DFT results

formula	method	remark	bond dissociation enthalpy at 298 K [kJ/mol]
gas-phase reaction MoO2Cl2(C2H4) → MoO2Cl2 + C2H4	CCSD(T)//PBE0-D3(BJ)	a ligand is only loosely held	10.8